HSE06+D3 gives a nanosheet of VNICl3 (P-1) (1 monolayer) an average nearest-neighbor distance of 2.007 Å, a vertical distance between the top and bottom atoms of 5.745 Å, a lattice constant a of 5.925 Å and a b-axis length of 7.576 Å.
HSE gives a (010)-oriented surface of MgCdS2 (Pna21) (4.1 Å slab) an average nearest-neighbor distance of 2.391 Å, a slab thickness between the outermost nuclei of 2.419 Å and a minimum interatomic distance of 2.366 Å.
r²SCAN predicts that a (100)-oriented surface of Y5PtS4 (I4/mmm) (3.9 Å slab) has an average nearest-neighbor distance of 2.643 Å, a slab thickness between the outermost nuclei of 2.202 Å and a minimum interatomic distance of 2.605 Å.
r²SCAN gives a (10-11)-oriented surface of SrLa2 (P-3m1) (12.4 Å slab) an average nearest-neighbor distance of 3.669 Å, a slab thickness between the outermost nuclei of 10.60 Å and a minimum interatomic distance of 3.525 Å.